DFT results

| compound | case | theory | remark | segregation energy relative to the film centre, negative if favourable [eV per Mg] |
|---|---|---|---|---|
| free-standing (101) slab of tetragonal (P42/nmc) Hf0.5Zr0.5O2 with 6 cation layers | 3.6 × 3.6 × 5.2 Å indexing cell, Hf,Zr alternating planes, bare, 1 Mg_Hf with 1 V_O per 45 Å² cell, surface-cation-layer dopants | r2SCAN+rVV10 | this method missed its lab check; the doped film is only metastable; includes the doped film's leaving its phase with the dopants in the middle | -0.229 |
| a free-standing (101) film of 6 cation layers cut from anatase (I41/amd) TiO2 | 2×1 cell, bare, doped with 1 Mg for Ti and 1 O vacancy per 39 Å² cell, dopants in the second cation layer | r2SCAN+rVV10 | this method missed its lab check | -0.102 |